When a Si atom (bonded to 2 H and 2 N, and to N of the surface) of intact adsorbed SiH2(NHtBu)2 on distorted, bare (100) slab of cubic TaN (coverage 0.65 per nm²) is calculated with r2SCAN ΔSCF on r2SCAN+rVV10 geometries (remark: not checked against measurements; the thin slab distorts; the surface is metastable, as it has a lower form; the slab is probably too thin, so it may be 0.4 eV off), the core-level Si 2p3/2 binding-energy shift (relative to Si bonded to 2 H and 2 N in gaseous SiH2(NHtBu)2, after adding the adsorbate-free surface's work function) is -0.57 eV, the initial-state part of the Si 2p3/2 shift (relative to Si bonded to 2 H and 2 N in gaseous SiH2(NHtBu)2, after adding the adsorbate-free surface's work function) is 2.12 eV and the final-state (screening) part of the Si 2p3/2 shift (relative to Si bonded to 2 H and 2 N in gaseous SiH2(NHtBu)2, after adding the adsorbate-free surface's work function) is -2.69 eV. When a Si atom (bonded to 2 H and 2 Cl, and to O of the surface) of intact adsorbed SiH2Cl2 on hydroxyl-covered MgO(111) bearing 13.1 bridge-bonded OH per nm² (coverage 1.09 per nm²) is calculated with PBEsol ΔSCF on r2SCAN+rVV10 geometries (remark: not checked against measurements; at best metastable, as a reacted form is lower; a bond of the surface opens), the chemical shift of the silicon 2p3/2 binding energy relative to Si with 2 H and 2 Cl neighbours in SiH2Cl2 vapour is -3.95 eV. We ran r2SCAN ΔSCF on r2SCAN+rVV10 geometries on a Si atom (in H2ISi; bonded to 2 H and I, and to N of the surface) of reacted SiH2I2 (split into H2ISi (on Ga and N) and I (on Ga)) on pristine GaN (10-10) facet (coverage 1.01 per nm²) (remark: not checked against measurements; other products may be lower) and found that its chemical shift of the silicon 2p3/2 binding energy relative to Si with 2 H and 2 I neighbours in SiH2I2 vapour is -1.55 eV, its initial-state component of the Si 2p3/2 chemical shift with respect to silicon bonded to 2 hydrogen and 2 iodine atoms in gaseous SiH2I2 is -0.32 eV and its Si 2p3/2 final-state shift with respect to Si bonded to 2 H and 2 I in the free SiH2I2 molecule is -1.23 eV. When a Si atom (bonded to 4 F, and to O of the surface) of intact adsorbed SiF4 on fluorinated monoclinic HfO2(001), with 7.6 bridging F per nm² (coverage 0.95 per nm²) is calculated with HSE06 ΔSCF on r2SCAN+rVV10 geometries (remark: not checked against measurements; one of several forms of this termination; the surface is metastable, as it has a lower form; at best metastable, as a reacted form is lower), the Si 2p3/2 BE shift from Si with 4 bonded F neighbors in SiF4 vapor is -2.04 eV. We ran r2SCAN ΔSCF on r2SCAN+rVV10 geometries on a Si atom (bonded to 3 O and C) of intact adsorbed (3-aminopropyl)triethoxysilane on amorphous SiO2 with 4.1 F per nm² (coverage 0.69 per nm²) (remark: not checked against measurements; one small patch, and a learned potential made the glass; the surface is metastable, as it has a lower form) and found that its core-level Si 2p3/2 binding-energy shift (relative to Si bonded to 3 O and C in gaseous APTES) is 0.72 eV, its initial-state part of the Si 2p3/2 shift (relative to Si bonded to 3 O and C in gaseous APTES) is 1.34 eV and its final-state (screening) part of the Si 2p3/2 shift (relative to Si bonded to 3 O and C in gaseous APTES) is -0.62 eV. When a Si atom (bonded to N and 3 C; one of 2 alike) of intact adsorbed SiMe3(NHSiMe3) on pristine AlN (10-10) facet (coverage 0.59 per nm²) is calculated with r2SCAN ΔSCF on r2SCAN+rVV10 geometries (remark: not checked against measurements; at best metastable, as a reacted form is lower), the ΔBE(Si 2p3/2) relative to Si bonded to N and 3 C in gas-phase SiMe3(NHSiMe3) is 0.71 eV, the initial-state part of the Si 2p3/2 shift (relative to Si bonded to N and 3 C in gaseous SiMe3(NHSiMe3)) is 1.81 eV and the final-state (screening) part of the Si 2p3/2 shift (relative to Si bonded to N and 3 C in gaseous SiMe3(NHSiMe3)) is -1.10 eV. We ran RPBE ΔSCF on r2SCAN+rVV10 geometries on a Si atom (in ClH2Si; bonded to 2 H and Cl, and to Pt of the surface) of the adsorbed product of the step SiH2Cl2 → SiH2Cl* + Cl* on bare Pt(111) surface (coverage 0.94 per nm²) (remark: not checked against measurements; the program warned about the relaxation's electronic state; the product may have lower forms) and found that its work-function-corrected Si 2p3/2 BE shift (adsorbate-free surface Φ added) relative to Si coordinated by 2 H and 2 Cl in gas-phase SiH2Cl2 is -2.98 eV. We ran r2SCAN ΔSCF on r2SCAN+rVV10 geometries on a Si atom (bonded to 2 H, and to N of the surface) of intact adsorbed SiH2 on bare TiN(100) (coverage 0.86 per nm²) (remark: not checked against measurements) and found that its XPS chemical shift of Si 2p3/2 vs. Si bonded to 2 H in SiH2(g) (adsorbate-free surface work function added) is -5.06 eV, its silicon 2p3/2 chemical shift (initial-state part, relative to silicon bonded to 2 H in SiH2 vapour, after adding the work function of the surface without adsorbates) is -1.18 eV and its final-state (FS) term of the Si 2p3/2 CLS (ref. Si bound to 2 H in SiH2 gas, adsorbate-free surface WF added) is -3.88 eV. When a Si atom (bonded to 4 I) of gaseous silicon tetraiodide (SiI4) (isolated molecule) is calculated with all-electron r2SCAN ΔSCF on r2SCAN+rVV10 geometries, the Si 2p3/2 BE shift from Si with 4 bonded H neighbors in SiH4 vapor is 1.55 eV.